β-Si$_3$N$_4$(10-10) with NH$_2$ and NH coverages of 4.5 and 4.5 nm⁻², band of the Si-N stretch of NH2 bonded to Si (2 modes per cell) at the reacting site after the step N-H* + Hf(NMe2)4 → N-Hf(NMe2)3* + HNMe2, 1.3 nm² cell by r²SCAN+rVV10 (remark: such values missed their lab check in r2SCAN+rVV10; the product may have lower forms) => harmonic wavenumber (intensity-weighted mean) 814 cm-1, harmonic wavenumber with D in place of H 785 cm-1
bare (110)-oriented Mo, band of the Mo-C stretch of CH3 bonded to In and Mo (one mode per cell) at the reacting site after the step InMe3 → InMe2* + Me*, 1.1 nm² cell by DFT (PBEsol) (remark: such values missed their lab check in r2SCAN+rVV10; the product may have lower forms) => harmonic wavenumber 406 cm-1
alpha-cristobalite SiO$_2$ (101) surface carrying 4.9 × 10¹⁴ single silanols/cm², band of the Si-O stretch of OH bonded to Si (mixed with the bend of OH bonded to Si; motion of the slab's own bonds; the lower in wavenumber of 2 such; one mode per cell) at the reacting site before the step Ga-O-H* + HfCl4 → Ga-O-HfCl3* + HCl (earlier: GaMe3 binds at O-H and loses Me as CH4, then H2O replaces the grafted group's Me with OH, releasing CH4 (twice)), 1.6 nm² cell by r²SCAN+rVV10 (remark: such values missed their lab check in r2SCAN+rVV10) => harmonic wavenumber 897 cm-1
AlN(10-10), with one NH2 on each top Al and one H on each top N, band of the N-H stretch of NH bonded to three Al (one mode per cell) at the reacting site after the step N-H* + N-Hf(NH2)3* → (N)2Hf(NH2)2* + NH3 (earlier: HfCl4 binds at N-H and loses Cl as HCl, then NH3 replaces the grafted group's Cl with NH2, releasing HCl (three times)), 0.9 nm² cell by DFT (PBEsol) (remark: the product may have lower forms) => harmonic wavenumber 3269 cm-1
surface-hydroxylated α-Al$_2$O$_3$(0001) with bridge-bonded OH at an areal density of 15.3 nm⁻², band of the O-H stretch of hydrogen-bonded OH bonded to two Al (one mode per cell) at the reacting site after the step O-SiMe3* + Al2Me6 → O-Al2Me5* + SiMe4 (earlier: SiMe3(NMe2) binds at O-H and loses NMe2 as HNMe2), 1.4 nm² cell by DFT (PBEsol) (remark: such values missed their lab check in r2SCAN+rVV10; the product may have lower forms) => harmonic wavenumber 3410 cm-1
bare (111)-oriented Ir, band of the antisymmetric Ga-C stretch of CH3 bonded to Ga (one mode per cell) at the reacting site after the step GaMe3 → GaMe2* + Me*, 1.0 nm² cell by DFT (PBEsol) (remark: such values missed their lab check in r2SCAN+rVV10; the product may have lower forms) => harmonic wavenumber 528 cm-1
3C-SiC (space group F-43m), Al on Si's site next to C on Si's site, 3C polytype, charge -1, Cs symmetry, local vibrational mode: the 3rd highest of 4, in a phonon gap by RPBE at r²SCAN's lattice (remark: its lab check passed, but had no case like this) => harmonic wavenumber 693 cm-1
hydroxylated m-HfO$_2$(-111) (2.3 terminal OH and 2.3 μ-OH per nm²), band of the torsion of OH bonded to Hf (mixed with the Hf-O stretch of OH bonded to Hf; one mode per cell) at the reacting site before the step OH* + MeSO3H → O3SMe* + H2O, 1.3 nm² cell by r²SCAN+rVV10 (remark: such values missed their lab check in r2SCAN+rVV10) => harmonic wavenumber 533 cm-1
GaN (gallium nitride), Mn–P defect pair (MnGa–PN), charge +1, Cs but nearly C3v symmetry, local vibrational mode: the 3rd highest of 3, in a phonon gap by RPBE at r²SCAN's lattice (remark: its lab check passed, but had no case like this) => harmonic wavenumber 423 cm-1
Si(100)-(2×1), with one H on each dimer atom, band of the symmetric Ru-C stretch of CH bonded to two C and Ru (mixed with the motion of the slab's own bonds; one mode per cell) at the reacting site after the step Si-H* + Ru(EtCp)(dmpd) → Si-Ru(EtCp)* + Hdmpd (dmpd = 2,4-dimethylpentadienyl), 1.2 nm² cell by DFT (PBEsol) (remark: the product may have lower forms; less sure, as it couples to atoms that were held) => harmonic wavenumber 409 cm-1
cubic yttrium oxide (space group Ia-3), vacancy–H defect pair (v$_{O}$–H$_{i}$), charge +1, C1 symmetry, local vibrational mode: the 2nd highest of 3 by PBEsol at r²SCAN's lattice (remark: the H fills the vacancy) => harmonic wavenumber 833 cm-1
hexagonal La2O3 (space group P-3m1), Al on La's site next to interstitial H, charge +1, C1 but nearly Cs symmetry, local vibrational mode: the 2nd highest of 7, a bend or wag of H across its bond to O by HSE06 at r²SCAN's lattice => harmonic wavenumber 816 cm-1
diamond-cubic Ge (space group Fd-3m), B on Ge's site next to interstitial F, at the measured lattice, charge 0, Cs symmetry, local vibrational mode: the 2nd highest of 4, an asymmetric Ge-B-Ge stretch by HSE06 hybrid DFT => harmonic wavenumber (64-site cell, one k-point) 599 cm-1
zinc blende Si$_{0.5}$Ge$_{0.5}$, B–vacancy defect pair (BGe–VSi), an ordered alloy, charge -1, C3v symmetry, local vibrational mode: the 2nd highest of 3, in a phonon gap by HSE06 at r²SCAN's lattice (remark: its lab check passed, but had no case like this; the ground state's spin is unsure; another spin is lower in r2SCAN) => harmonic wavenumber (64-site cell, one k-point) 292 cm-1
zinc-blende GaAs (space group F-43m), N on As's site next to interstitial H, charge 0, C3v symmetry, local vibrational mode: the 3rd highest of 4, 2-fold degenerate by HSE06 at r²SCAN's lattice => harmonic wavenumber (64-site cell, one k-point) 457 cm-1